First-principles data

K3CsSe2S4 in Cm was studied in DFT-PBEsol, where its average Se nearest-neighbor distance equals 2.251 Å and its average S nearest-neighbor distance equals 2.251 Å.
Within DFT-PBE, Ba2SeS3 in P1 is found to have an average Se nearest-neighbor distance of 2.295 Å.
Pb2Sn2Ge4SeS7 in Cm was studied in rVV10, where its average Se nearest-neighbor distance equals 2.548 Å and its average S nearest-neighbor distance equals 2.484 Å.
Li3PSe2S2 in Fmm2 was studied in DFT-PBE, where its average Se nearest-neighbor distance equals 2.233 Å.
Within DFT-PBE, LiSbSe2 in P2_1/m is found to have an average Se nearest-neighbor distance of 2.615 Å.
Pb2Ge2Se2STe3 in Cm was studied in DFT (LDA), where its average Se nearest-neighbor distance equals 2.711 Å and its average S nearest-neighbor distance equals 2.276 Å.
Within rev-vdW-DF2, PbGe3SSe3 in Pm is found to have an average Se nearest-neighbor distance of 2.585 Å.
Th2SeS5 in Pm was studied in r2SCAN+D3(BJ), where its average Se nearest-neighbor distance equals 2.237 Å and its average S nearest-neighbor distance equals 2.429 Å.
Sb4S3Te2Se in Pm was studied in r2SCAN+D3(BJ), where its average Se nearest-neighbor distance equals 2.633 Å and its average Te nearest-neighbor distance equals 2.867 Å.